According to HISS, an O vacancy with added NH near the interface of nitrided SiO2 on the polar faces of 4H-SiC (0.9 Å into the amorphous SiO2 from interface 1, the Si face, (0001), of 4H-SiC against nitrided SiO2) (remark: one site in one model; shallow levels aren't counted; the passivant doesn't stay bonded at the defect; includes a wider rearrangement of the stack; its rebonding leaves an atom further out short of a bond) has a stable charge with the Fermi level at the VBM of 4H-SiC of 2 e and a stable charge with the Fermi level at the CBM of 4H-SiC of -2 e.